{"compound": "SnIn2Ni6Sb (11-20) surface", "space_group": "No. 187", "system": "t_film = 4.1 Å", "method": "hybrid DFT (HSE06)", "calculated band-gap energy [eV]": 0.00}
{"compound": "Tl2Cu2GeTe4", "space_group": "Fmm2", "method": "HISS", "calculated band-gap energy [eV]": 0.91}
{"compound": "PtRh3", "space_group": "No. 139", "method": "DFT (PBEsol)", "remark": "doubtful: it relaxed to a cell whose proportions differ from the given one's by over 8%", "calculated band-gap energy [eV]": 0.00}
{"compound": "Ga2Al3BAs6", "space_group": "Cm", "method": "DFT (r2SCAN)", "calculated band-gap energy [eV]": 0.82}
{"compound": "ZnCdMg2Se4 (11-20) surface", "space_group": "No. 156", "system": "t_film = 8.3 Å", "method": "hybrid DFT (HSE06)", "calculated band-gap energy [eV]": 3.07}
{"compound": "Ir2WTi3", "space_group": "No. 123", "method": "DFT (r2SCAN)", "calculated band-gap energy [eV]": 0.00}
{"compound": "ZrCu2S3", "space_group": "No. 11", "system": "ultrathin sheet, 2L", "method": "HSE06+D3", "remark": "doubtful: the cells may differ in a second way, such as a distortion that only some of them made, so their differences needn't come from the stated change", "calculated band-gap energy [eV]": 1.46}
{"compound": "AlWO4 (110) surface", "space_group": "No. 12", "system": "t_film = 9.7 Å", "method": "DFT (r2SCAN)", "calculated band-gap energy [eV]": 1.32}
{"compound": "Sr2LuNbO6", "space_group": "P21/c", "system": "(010) surface, 5.8 Å film", "method": "HISS", "calculated band-gap energy [eV]": 4.93}
{"compound": "InSbTe4 (010) surface", "space_group": "No. 12", "system": "t_film = 4.3 Å", "method": "DFT (r2SCAN)", "calculated band-gap energy [eV]": 0.25}
{"compound": "AlZr2C", "space_group": "No. 63", "method": "SOGGA", "calculated band-gap energy [eV]": 0.00}
{"compound": "Ru4TiSi2Ge", "space_group": "No. 47", "method": "DFT (PBEsol)", "calculated band-gap energy [eV]": 0.00}